Calculated properties

According to HSE06, hexagonal CeZnIn intermetallic (P6_3/mmc) ((11-20) plane strained biaxially by +2.25%, remaining dimensions unchanged) has a computed bandgap of 0.00 eV.

According to LDA, Nb2Mo2AgCu3 (P4mm) has a computed bandgap of 0.00 eV.

At the r²SCAN level, KCu4S3 (P4/mmm) (-2% biaxial strain in the (001) plane) shows a cell volume per atom of 17.0 Å^3/atom.

At the MACE-MPA-0 (machine-learned potential) level, rhombohedral magnesium lutetium bismuth oxide Mg2LuBiO6 (R3) shows a softest optical mode frequency at q = 0 (negative if unstable) of 130.9 cm^-1.

According to PBEsol, tetragonal ordered Ni3Si0.5Ge0.5 (P4/mmm) (uniaxially strained by +2% along [100], zero transverse strain) has an elastic strain energy of 4.104 meV per atom and a uniaxial stress (tension positive) of 6.628 GPa.

When LaNiO3 (rhombohedral, R-3c) is measured, the density is 7.219 g/cm³. According to r²SCAN, LaNiO3 (Imma) has a density ρ of 7.333 g/cm3, an average nearest-neighbor distance of 2.026 Å, an a-axis length of 5.379 Å, a b of 7.578 Å, a unit cell dimension c of 5.458 Å and a minimum pair distance r_min around Ni sites of 1.917 Å.

At the PBEsol level, cubic ordered HgS0.25Te0.75 (P-43m) shows a heat of formation of -0.13 eV/atom.

According to LDA, α-Sr2VO4 (I4/mmm) (-1% biaxial strain in the (100) plane) has a N(E) within ~0.2 eV of E_F of 0.335 states/eV per atom, a DOS spin polarization near E_F of 80.17 % and a maximum local spin moment of 0.660 Bohr magnetons.

At the LDA level, monoclinic Cu3AuZn intermetallic (C2/c) shows a N(E) within ~0.2 eV of E_F of 0.289 states/eV per atom.

At the PET-OMAD-S (machine-learned potential) level, Ti4Si3Ge (P2/m) shows a bulk modulus B_0 of 127 GPa.

According to rVV10, monoclinic Co3PtSe4S4 (C2/m) has a cell volume per atom of 18.0 Å^3/atom.

At the PET-OMat-S (machine-learned potential) level, tetragonal CeLi2In intermetallic (P4/mmm) (remark: doubtful: it relaxed to a cell whose proportions differ from the given one's by over 8%) shows a cell volume per atom of 22.3 Å^3/atom.

At the HSE06 level, cubic Mn3Sn intermetallic (Fm-3m) (remark: not the ground state) shows a magnetic moment of 3.00 μB per atom.

At the MACE-MPA-0 (machine-learned potential) level, IrNi12Ga3 (P4/mmm) shows an elastic stiffness constant C44 of 114.8 GPa, a ν_VRH of 0.309, a longitudinal sound velocity v_l (polycrystalline) of 5.463 km/s, a transverse acoustic velocity v_T in polycrystalline form of 2.872 km/s and an elastic-constant Debye temperature T_D of 422.7 K.

At the PBEsol level, rhombohedral ordered Ge1.5Si1.5N4 (R3) (using the Zr3Si3N8 cell parameters) (remark: doubtful) shows a direction-averaged hole mass m_h (harmonic mean) of 1.313 m₀.

At the r²SCAN+rVV10 level, rhombohedral SrGe2P2 (R-3m) (-0.75% axial strain in the [0001] direction) shows a N(E) within ~0.2 eV of E_F of 0.045 states/eV per atom, an elastic strain energy of 0.347 meV per atom and a uniaxial stress (tension positive) of -0.571 GPa.

At the PBEsol level, orthorhombic barium palladium rhodium germanide BaPdRhGe2 (F222) (F222 ordering) shows a N(E) within ~0.4 eV of E_F of 0.587 states/eV per atom and a relative energy vs. I-4m2 ordering of -9.258 meV per atom.

At the r²SCAN level, rhombohedral cesium indium bismuth iodide Cs2InBiI6 (R-3) shows a cell volume per atom of 49.5 Å^3/atom.

At the rSCAN level, orthorhombic PbAu2SiS4 (I222) (remark: doubtful: it includes the strain energy of another functional's geometry) shows a heat of formation of -0.45 eV/atom.

At the HSE06 level, monoclinic lead mercury telluride PbHgTe2 (C2/m) shows a N(E) within ~0.2 eV of E_F of 0.195 states/eV per atom.

According to GW (G₀W₀@r²SCAN), tetragonal AlGeTaO6 (P4_2nm) has a computed minimum vertical band gap of 3.940 eV.

According to PBEsol, Zn4TeSSe2 (Pm) (Pm order with 46% unlike pairs) has a cell volume per atom of 22.8 Å^3/atom.

At the GFN1-xTB (tight binding) level, tetragonal Ag8Cd intermetallic (I4/mmm) shows a cell volume per atom of 18.8 Å^3/atom.

According to MACE-MPA-0+D3(BJ) (machine-learned potential), gamma-InSe (biaxial ε_∥ = +1.2%, (10-10) plane) has a cell volume per atom of 30.7 Å^3/atom.

At the r²SCAN level, V6NiPd (Pm-3) shows a N(E) within ~0.2 eV of E_F of 1.429 states/eV per atom.

According to BEEF-vdW, monoclinic InB5P3As3 (Cm) has a cell volume per atom of 14.9 Å^3/atom.

At the r²SCAN level, tetragonal V5Ru4Pt intermetallic (P4/mmm) (using the V5Ru4Co cell parameters) shows a N(E) within ~0.2 eV of E_F of 0.999 states/eV per atom, a DOS spin polarization near E_F of 59.40 % and a maximum local spin moment of 1.468 Bohr magnetons.

At the MACE-MPA-0 (machine-learned potential) level, MgCdZn2O4 (Pmm2) shows a heat of formation of -1.74 eV/atom.

At the LDA level, triclinic C32H30O8S2 (P-1) (pressure: 2 GPa) shows a computed minimum vertical band gap of 0.694 eV.

According to PBEsol, tetragonal Ba2Mo2PO5 (P4/mmm) has a cell volume per atom of 14.3 Å^3/atom.

At the r²SCAN level, cubic NbV4Rh intermetallic (F-43m) (-3% axial strain in the [001] direction) shows a cell volume per atom of 14.1 Å^3/atom.

According to PBEsol, tetragonal YSc2Pd3 intermetallic (P4/mmm) (pressure: 5 GPa) has a cell volume per atom of 17.7 Å^3/atom.